DFT results

compound; symmetry; system; method; result
Zr5CdPb3; P63/mcm; Cd(Pb)⁰, 36-atom simulation cell; DFT-r2SCAN; "mean outward shift of the defect site's first shell of neighbours -0.015 Å; largest shift of a host atom 0.108 Å"
TiTaW; P3m1; (11-20) surface, 6.8 Å film; vdW-DF; work function 4.25 eV
CuZnP2O7; C2; Cu(P)⁰, 33-atom simulation cell; GAM; "net spin moment of the cell 3 μB; largest spin moment on one atom 0.731 μB"
SrCoGa5; P4/mmm; Al(Ga) (12-fold site), 1 out of 20; PET-MAD-S 1.6 (machine-learned potential); substitution energy 0.23 eV